Computed values

CuNbO3 (#12) by r2SCAN+U+rVV10 => ρ_calc 5.12 g/cm³, decomposition energy ΔEd (compound minus competing phases) 44 meV/atom
AuAsS (#29) by r2SCAN+D4 => ρ_calc 7.61 g/cm³, decomposition energy ΔEd (compound minus competing phases) 2 meV/atom
WRu2 (#141) by r2SCAN+rVV10 => ρ_calc 15.03 g/cm³, decomposition energy ΔEd (compound minus competing phases) 57 meV/atom, cohesion energy 7.25 eV/atom, Fermi-level density of states 0.71 per eV per atom
Ni11NbO8(BO3)4 (C2/c) by r2SCAN+U => ρ_calc 5.38 g/cm³, decomposition energy ΔEd (compound minus competing phases) -7 meV/atom
GaGeS (#166) by vdW-DF3-opt2 => ρ_calc 4.28 g/cm³, decomposition energy ΔEd (compound minus competing phases) 50 meV/atom, Fermi-level density of states 0.01 per eV per atom
Li2MgH4 (#55) by r2SCAN+rVV10 => ρ_calc 1.07 g/cm³, decomposition energy ΔEd (compound minus competing phases) 21 meV/atom, cohesion energy 2.43 eV/atom
VMo2O6 (#136) by r2SCAN meta-GGA => ρ_calc 5.89 g/cm³, decomposition energy ΔEd (compound minus competing phases) 29 meV/atom, cohesion energy 5.93 eV/atom
ScAu (#221) by r2SCAN meta-GGA => ρ_calc 10.37 g/cm³, decomposition energy ΔEd (compound minus competing phases) -51 meV/atom, cohesion energy 4.58 eV/atom, Fermi-level density of states 0.59 per eV per atom